r2SCAN+rVV10 run on C18H13BrN2O (P-1) finished: m*_DOS (electrons) = 4.6 m0, conduction-band effective DOS at 300 K = 2.4e+20 cm⁻³, ΔE to next CB = 0.02 eV, effective mass of holes = 5.6 m0, hole DOS effective mass = 3.9 m0, effective density of states in the valence band at 300 K = 1.9e+20 cm⁻³